Computed values

r2SCAN run on Σ3(112) Mo GB with O inserted in cavity 1 finished: segregation energy per defect = -1.80 eV, GB excess volume = 0.585 angstrom
PET-MAD (a learned potential) run on Rh Σ11(113) GB with P substituted at its most open site finished: segregation energy per defect = -1.11 eV, GB excess volume = 1.00 angstrom